| Compound | Symmetry | Method | Occupation n_3d per Ti atom | Mean energy of the filled titanium 3d states measured from the Fermi level [eV] | Occupation n_4d per Nb atom | Mean energy of the filled niobium 4d states measured from the Fermi level [eV] | Occupation n_2p per C atom | Mean energy of the filled carbon 2p states measured from the Fermi level [eV] |
|---|---|---|---|---|---|---|---|---|
| trigonal TiNb3C2As2 | P3m1 | r2SCAN meta-GGA | 2.8 | -2.86 | 4.1 | -3.69 | 3.2 | -4.40 |